Simulation summary

According to r2SCAN on r2SCAN+rVV10 geometries, a surface Cu atom (bonded to 9 Cu, and to N of the adsorbate; 0.2 Å above the adsorbate-free surface's top heavy atom) beside intact adsorbed HNEt2 on adsorbate-free Cu(111) (coverage 1.14 per nm²) has a ground-state q_Bader(Cu) of 0.16 e and a QTAIM charge of Cu in the presence of the core hole, including the hole's charge of 0.66 e.